DFT results

Q: What does rev-vdW-DF2 give for dissociation of adsorbed SiHF3 into adsorbed SiHF2 and an adsorbed F atom on Si-terminated IrSi(011) (axes b < a < c) (remark: not checked against measurements)?
A: The reaction energy at infinite separation of the adsorbed species is -1.46 eV.